First-principles data

* magnesium at the coincidence-lattice interface of iridium (111) with the aluminum-terminated (0001) face of α-phase Al2O3, one impurity atom per 0.77 nm², near-coincidence match of 3:1 surface cells, in-plane rotation 30°, misfit accommodated by straining Al2O3 -1.1% and -1.1%: RPBE (remark: not checked against measurements; an idealized interface, with no sites tried inside the Al2O3; the cell's two interfaces act on each other across the thin layer) segregation energy from a substitutional site in bulk Ir (negative if bound) (most stable site) -0.47 eV
* Sn-doped Σ9 (114)[1-10] symmetric tilt grain boundary of fcc Ir, Ir substitutional site, 0.8 Å off the boundary plane, 1 solute/1.25 nm²: r²SCAN (remark: this method missed its lab check) segregation energy from a substitutional site in bulk Ir (negative if bound) -1.17 eV